1. HfZrTaSe6 [R3]: LDA (remark: doubtful: it includes the strain energy of another functional's geometry) energy relative to the composition-weighted average of Zr$_2$TaSe$_6$ and Hf$_2$TaSe$_6$ in their R$\bar{3}$ forms 0.029 meV per atom